Calculated properties

Calculations on thermal ALD of PtSi on Si-terminated PtSi(011) (b < a < c setting) using Pt(CH$_{2}$CHCH$_{2}$)$_{2}$ followed by SiH$_{2}$Cl$_{2}$ (doses: 10 Pa for 2 s then 100 Pa for 10 s, with 5 s purges) with a mean-field microkinetic model on optB88-vdW//rev-vdW-DF2 (worse than guessing on published processes) (remark: this model missed its lab check; growth from the precursor alone may be false; the model has no sink for the precursor's carbon, so any that stays limits growth; saturation is unsure, as dense layers rebuild the surface; no growth of PtSi, with solid C favoured; that may be false, as this functional puts deposition too far uphill) yield a net GPC (Pt, 100 °C) of 0.00 atoms/nm² and a net GPC (Si, 100 °C) of 0.00 atoms/nm².